Calculated properties

When an O atom (bonded to 4 In; 3.82 Å from the defect) at an O vacancy (charge 0; the missing O was bonded to 3 In; nearest metals In at 1.9 Å, In at 2.4 Å, In at 3.1 Å, In at 3.7 Å and In at 3.8 Å) in amorphous In2O3 is calculated with LAK on r2SCAN geometries (remark: such values missed their lab check; a learned potential made the glass; the structure isn't a minimum in HSE06; it may ionize in a larger cell; includes a lasting rearrangement of the glass; the sign means little, as η is near 1), the ¹⁷O NMR quadrupolar coupling parameter C_Q is 2.59 MHz.

When Se on O's site in α-Al2O3 (space group R-3c) (neutral) is calculated with r2SCAN, the Se off-site displacement Δr is 0.16 Å.

We ran r2SCAN with a full core hole on an O atom (of a hydroxyl; neighbours Zn at 1.97 Å (which has 4 O), Zn at 2.07 Å (4 O), Zn at 2.15 Å (4 O); H at 1.006 Å; 1.01 Å from the defect) at interstitial H (charge +1; as a hydroxyl; nearest metals Zn at 2.4 Å, Zn at 2.5 Å, Zn at 2.6 Å, In at 2.7 Å and Zn at 2.8 Å) in indium zinc oxide (amorphous, 1 In per 3 Zn) (remark: such values missed their lab check; a learned potential made the glass; includes a lasting rearrangement of the glass) and found that its O K-edge XAS onset shift vs. the same atom in the defect-free structure is 1.74 eV and its O K-edge absorption centroid shift relative to the same atom without the defect is 0.81 eV.

When the formation of [Ta(C6H4O2)2(OH)(H2O)2] and H2O from [Ta(C6H4O2)(OH)3(H2O)] and C6H6O2 in aqueous solution (ligand, in any protonation state: catecholate) is calculated with LC-ωPBE-D3(BJ)/SMD//B3LYP-D4 with no outer waters (remark: not checked against measurements, and ωB97M-V/SMD's mean absolute error on binding constants is 8.1 log units), the log K value for the reaction at 25 °C is -1.6.

When gaseous FeO(OH)2 (name: dihydroxooxoiron) is calculated with B2GP-PLYP-D3(BJ)//ωB97X-D3(BJ) (remark: not checked against measurements; spin-contaminated), the vertical IE is 10.09 eV and the vertical first electron affinity is 2.73 eV.

When wz-AlN:Ca,Hf with 8.33% Ca and 8.33% Hf as percentages of all cation sites ((0001) film, +1% biaxial strain, one Al40Ca4Hf4N48 SQS) is calculated with r2SCAN (remark: not checked against measurements), the a-axis length is 3.239 Å and the lattice constant c is 5.011 Å.

We ran ωB97M-V//ωB97X-D3(BJ) on gaseous BF3(NCMe) (name: (acetonitrile)trifluoroboron) and found that its energy of the optimised cation (weakly bound fragments) relative to the cation at the neutral geometry is -1.20 eV.

When a Ga atom (bonded to 4 O; to 5 O without the defect; 2.75 Å from the defect) at interstitial H (charge +1; as a hydroxyl; nearest metals Zn at 2.2 Å, Ga at 2.4 Å, In at 2.7 Å, Ga at 2.8 Å and In at 2.9 Å) in am-InGaZnO4 is calculated with HSE06 on r2SCAN geometries (remark: such values missed their lab check; a learned potential made the glass), the ⁷¹Ga quadrupole coupling constant (C_Q) is -22.4 MHz.

When Mo(NO) adsorbed on Mo(321) is calculated with r2SCAN+rVV10//rev-vdW-DF2 (remark: the same calculation in rev-vdW-DF2 missed its lab check; a ligand is bound by another atom than usual; some starts fell apart, so it may be short-lived), the reaction energy to form it from solid molybdenum and gaseous NH3, H2O and H2 is 1.06 eV.

We ran DD-PBE0 on HSE06 geometries on V_Y in cubic yttrium oxide (space group Ia-3) (charge +1, spin 1, on the Y site with 6 O at a mean 2.28 Å, about C1 symmetry, nucleus: Y with 6 O at 2.23 to 2.32 Å, 2.28 Å from the atom with the most spin) (remark: the state is in doubt; the isotropic part lacks core polarization) and found that its ⁸⁹Y Fermi contact coupling a_iso is 2.56 MHz and its ⁸⁹Y dipolar hyperfine coupling constant T (A∥ = A_iso + 2T) is -0.44 MHz.

When the H-elimination step cyclo[CH(SiH2)CHCHCHCH]* → cyclo[CH(SiH)CHCHCHCH]* + H* on a NiSi(111) slab with Ni/Si termination is calculated with harmonic transition-state theory on RPBE//rev-vdW-DF2 (remark: the surface itself rearranges; a lower path, on which other bonds change too, may exist), the log10 of the forward rate coefficient in s⁻¹ at 200 °C is 7.8, the log10 of the forward rate coefficient in s⁻¹ at 300 °C is 8.7, the log10 of the forward rate coefficient in s⁻¹ at 400 °C is 9.4 and the log10 of the reverse reaction rate per site in s⁻¹ at unit coverages and 300 °C is 5.9.

We ran r2SCAN+rVV10 on a free-standing (010) film of 6 cation layers cut from monoclinic (P21/c) Hf0.5Zr0.5O2 (Hf and Zr in alternate planes, with 1 H2O taken up on each face per 27 Å² cell) (remark: not checked against measurements; sensitive to the arrangement of H) and found that its average cation Bader charge in cation layer 1 (counted from the surface with the higher vacuum level) is 2.64 e, its average cation Bader charge in cation layer 2 (counted from the surface with the higher vacuum level) is 2.66 e, its average cation Bader charge in cation layer 3 (counted from the surface with the higher vacuum level) is 2.66 e, its average cation Bader charge in cation layer 4 (counted from the surface with the higher vacuum level) is 2.66 e, its average cation Bader charge in cation layer 5 (counted from the surface with the higher vacuum level) is 2.66 e and its average cation Bader charge in cation layer 6 (counted from the surface with the higher vacuum level) is 2.65 e.

When HCN* on Ni(111) is calculated with RPBE//rev-vdW-DF2 (remark: the same calculation in rev-vdW-DF2 missed its lab check on binding energies), the adsorption Gibbs free energy ΔG_ads(T, p) at T = 200 °C and p = 10 Pa, harmonic approximation is 0.39 eV, the adsorption Gibbs free energy ΔG_ads(T, p) at T = 300 °C and p = 10 Pa, harmonic approximation is 0.64 eV and the adsorption Gibbs free energy ΔG_ads(T, p) at T = 400 °C and p = 10 Pa, harmonic approximation is 0.89 eV.

We ran HSE06 on r2SCAN geometries on an O atom (bonded to 1 In and 2 Ga; 3.70 Å from the defect) at an O vacancy holding one H (charge +1; as H on metal; the missing O was bonded to 1 In and 3 Ga; nearest metals Ga at 2.0 Å, In at 2.3 Å, Ga at 2.4 Å, Ga at 2.9 Å and In at 3.6 Å) in indium gallium oxide (amorphous, 1 In per 5 Ga) (remark: such values missed their lab check; a learned potential made the glass) and found that its ¹⁷O NMR quadrupolar coupling parameter C_Q is 5.93 MHz.

When the reaction OMe* + SiMe3(NMe2) → NMe2* + SiMe3(OMe) (SiMe3(NMe2) = (dimethylamino)trimethylsilane) on α-cristobalite SiO2(101) with 4.9 OCH3 per nm² (1.63 nm² cell) is calculated with r2SCAN+rVV10 (remark: this method missed its lab check on barriers; a lower, reacted state exists), the activation energy E_a referenced to the adsorbed state is 1.72 eV.

When gaseous GeMe2Br (name: bromodimethylgermanium) is calculated with ωB97X-D3(BJ), the Hirshfeld atomic charge of Ge is 0.30 e, the net charge on each methyl ligand from Hirshfeld population analysis is -0.06 e, the Hirshfeld atomic charge of Br is -0.18 e, the unpaired spin population on germanium from Hirshfeld analysis is 0.68, the Hirshfeld spin on each CH₃ ligand is 0.11 and the unpaired spin population on bromine from Hirshfeld analysis is 0.11.